DFT results

Sr5H(PO4)3 (P63/m)
functional: r2SCAN
electron effective mass mn* (density of states): 2.8 m0
effective density of states at the conduction band edge at 300 K: 1.1e+20 per cm³
energy separation to the next conduction band: 0.54 eV
hole effective mass mp*: 4.1 m0
density-of-states mass md* for holes: 5.8 m0
NV (300 K): 3.5e+20 per cm³

Na4BiIn3S8 (R-3m)
functional: r2SCAN
electron effective mass mn* (density of states): 0.75 m0
effective density of states at the conduction band edge at 300 K: 1.6e+19 per cm³
energy separation to the next conduction band: 0.00 eV
hole effective mass mp*: 1.2 m0
density-of-states mass md* for holes: 4.7 m0
NV (300 K): 2.5e+20 per cm³

CaPt2B (P6222)
functional: r2SCAN
absorptive part of the interband relative permittivity at 3 eV: 9.5
absorptive part of the interband relative permittivity at 5 eV: 6.6

Ni2Cu3 (R-3m)
functional: r2SCAN
mean Bader charge on nickel atoms: -0.01 e
mean Bader charge on copper atoms: 0.01 e

Na3YbF7 (Cm)
functional: r2SCAN
mean Bader charge on sodium atoms: 0.91 e
mean Bader charge on ytterbium atoms: 2.50 e
mean Bader charge on fluorine atoms: -0.75 e

Y5SiS5 (C2/m)
functional: r2SCAN
Fermi-level DOS projected onto Y 4d orbitals (per eV per Y atom): 0.34
Fermi-level DOS projected onto Si 3p orbitals (per eV per Si atom): 0.092
Fermi-level DOS projected onto S 3p orbitals (per eV per S atom): 0.033

NbCoNiIn (F-43m)
functional: r2SCAN
log-log slope of magnetic moment versus volume: 0.97
incompressibility K: 171 GPa

C6H18SSi2 (C2/c)
functional: r2SCAN+SOC
r2SCAN+SOC band gap: 5.13 eV

ScCoNiSi2 (I-4m2)
functional: r2SCAN
Re(ε) at 633 nm: -1.7
Im(ε) at 633 nm: 11

CuGa2AsS2 (I-4m2)
functional: r2SCAN
linear pressure coefficient of Eg: 48.6 meV/GPa
computed slope of Eg versus the natural logarithm of volume: -3.88 eV
computed hydrostatic deformation potential of the lowest direct gap (dE/d ln V): -3.88 eV
incompressibility K: 79.7 GPa

CsLiSeCl6 (P312)
functional: r2SCAN+rVV10 shifted to the HSE06 gap
ordinary refractive index at 589 nm: 2.08
refractive index along the c axis at 589 nm: 2.06

ErNiC2 (Amm2)
functional: r2SCAN
450 nm reflectance: 32 %
550 nm reflectance: 40 %
633 nm reflectance: 44 %
650 nm reflectance: 45 %

InTaTeO5(TeO3) (Pca21)
functional: r2SCAN
mean Bader charge on indium atoms: 2.05 e
mean Bader charge on tantalum atoms: 3.05 e
mean Bader charge on tellurium atoms: 2.45 e
mean Bader charge on oxygen atoms: -1.25 e

Cs2B2S3O13 (P21/c)
functional: r2SCAN
first-neighbor distance r(B–O): 1.40 angstrom
first-neighbor distance r(S–O): 1.43 angstrom
first-neighbor distance r(Cs–O): 3.05 angstrom

HoTmO2(OH)2 (Pm)
functional: r2SCAN
electron effective mass mn* (density of states): 0.46 m0
effective density of states at the conduction band edge at 300 K: 7.8e+18 per cm³
energy separation to the next conduction band: 0.57 eV
hole effective mass mp*: 1.5 m0
density-of-states mass md* for holes: 2.4 m0
NV (300 K): 9.3e+19 per cm³

Y5Al2Sb (I4/mcm)
functional: r2SCAN
bulk resistivity times mean free path along the axis where the product is largest: 32.7 ×10⁻¹⁶ Ω m²
transport spin polarization Pt: 27 %